When the reaction Si-O + NH3 → Si-NH2 + H-O of one molecule with one Si-O bond in borosilicate glass with a 4:15 molar ratio of boron to silicon (model composition Si₃₀B₈O₇₂) (lowest found in a search over such bonds) is calculated with PBE0-D3(BJ) on r²SCAN+rVV10 geometries (remark: barely checked against measurements; the glass is a bond-switching model; probably about 0.2 eV too low, to judge by coupled cluster on molecules), the transition-state energy relative to the gas-phase molecule and pristine glass is 0.30 eV.
When adsorbed HCOOH → adsorbed COOH + adsorbed H on Ru(0001) bearing 1.9 adsorbed chd per nm² (1.59 nm² cell, chd: 1,3-cyclohexadiene) is calculated with RPBE//rev-vdW-DF2 (remark: not checked against measurements), the ΔE_rxn (species adsorbed separately) is -0.67 eV.
When polar orthorhombic HfO₂ (space group 29) with cation-site Y at 6.25% and compensating O vacancies on 1.56% of the O sublattice ((111) film at -2% biaxial strain, one quasi-random Hf30Y2O63 cell, uniform polarization reversal through the tetragonal structure) is calculated with r²SCAN+rVV10 (remark: this method missed its lab check; real films switch at far lower fields), the intrinsic coercive field from the maximum slope of the switching path, forward is 12.6 MV/cm and the homogeneous-switching coercive field from the path's steepest slope, backward is 10.5 MV/cm.
When vacancy-mediated Cr diffusion in AlRu (Pm3̄m) (on Ru's site, paired with a vacancy of Ru, rich limits set by the pure elements or spontaneous vacancies, ignoring other compounds) is calculated with r²SCAN (remark: this method missed its lab check; an upper bound; diffusion in real samples may be far faster), the activation energy for diffusion including vacancy formation in the ruthenium-rich limit is 3.88 eV and the activation energy for diffusion including vacancy formation in the aluminum-rich limit is 2.46 eV.
We ran ωB97M-V//ωB97X-D3(BJ) on the exchange reaction IrHF₅(g) + AlH₃(g) → IrH₂F₄(g) + AlH₂F(g) and found that its quartet-path Eckart tunneling coefficient at the highest TS at 100 °C is 1, its quartet-path Eckart tunneling coefficient at the highest TS at 200 °C is 1, its quartet-path Eckart tunneling coefficient at the highest TS at 300 °C is 1 and its quartet-path Eckart tunneling coefficient at the highest TS at 400 °C is 1.
When a Hf atom (in C8H25HfN4; bonded to 4 N, and to 2 O of the surface) of reacted Hf(NMe2)4 (turned into C8H25HfN4 (with H from the slab, on In and O)) on hydroxylated bixbyite In2O3(111), with 3.4 bridging OH per nm² (coverage 0.56 per nm²) is calculated with r²SCAN ΔSCF on r²SCAN+rVV10 geometries (remark: its lab check passed, but had no case like this; its calibration, in a metal, may not carry over; other products may be lower; less sure for a transition metal in a compound), the Hf 4f7/2 binding energy (referenced to the vacuum level of the adsorbate-free surface, calibrated to one measured line) is 20.03 eV.
We ran r²SCAN+rVV10 on NbN(100), starting from the clean surface, with 2.6 N per nm² each exchanged for 3 Cl (0.78 nm² cell) and found that its work function (WF) is 5.95 eV and its Δφ vs. the unmodified surface is 2.77 eV.
When the etch step (*Ge)3GeBr + HF(g) → (*Ge)2GeBrF + *GeH (HF breaking the Ge-Ge back bond) on (111)-oriented germanium in which every top surface atom carries one Br atom (1.25 nm² cell) is calculated with r²SCAN+rVV10 (remark: this method missed its lab check on barriers; a higher saddle may lie on the way; other bonds change too), the energy barrier from the adsorbed reactants to the transition state is 2.74 eV, the transition state energy ETS referenced to the free reactants is 2.52 eV and the overall reaction barrier, taken as the greatest climb from any state to one after it is 2.74 eV.
We ran binary-encounter-Bethe (BEB) theory on Hartree-Fock orbitals with an ωB97M-V threshold on gaseous NbF5(NHMe2) (name: (dimethylamine)pentafluoroniobium) (remark: not checked against measurements) and found that its Maxwellian electron-impact ionization rate coefficient at Te = 2 eV is 5.4e-17 m³/s, its Maxwellian electron-impact ionization rate coefficient at Te = 3 eV is 7.3e-16 m³/s, its Maxwellian electron-impact ionization rate coefficient at Te = 5 eV is 7.8e-15 m³/s and its Maxwellian electron-impact ionization rate coefficient at Te = 10 eV is 6.2e-14 m³/s.
We ran RPBE on W diffusion along the Σ19 (116)[1-10] symmetric tilt grain boundary in bcc Mo (remark: the same calculation in r2SCAN missed its lab check) and found that its segregation energy relative to the most stable site in bulk Mo (negative = favourable) is 0.00 eV.
We ran HSE06 on Mg on Si's site next to Ti on Si's site in 4H-SiC (P63mc) (4H polytype, charge -1, spin 1/2, on the quasi-cubic site of Si and the quasi-cubic site of Si, about C1 symmetry, nucleus: Si with 4 C at 1.85 to 1.89 Å, 1.85 Å from the atom with the most spin, mean of 2 alike) (remark: the isotropic part lacks core polarization) and found that its ²⁹Si isotropic hf coupling (Axx + Ayy + Azz)/3 is 28.4 MHz and its A_dip(²⁹Si) (A∥ = A_iso + 2A_dip) is 0.52 MHz.
When Si–C bond cleavage in the low-k organosilicate cluster model Si(OSiH₃)(OH)₂–CH₃ by F⁻ with NH₄⁺ in aqueous solution (3 further explicit waters, etchant at 1 mol/L, its parts already together, associative path) is calculated with r²SCAN-D4/SMD//B3LYP-D4 (remark: this method missed its lab check; the change with temperature is unreliable), the common logarithm of the transition-state theory (TST) rate per bond per second with 1 molar pre-associated etchant at 80 °C is -11.1.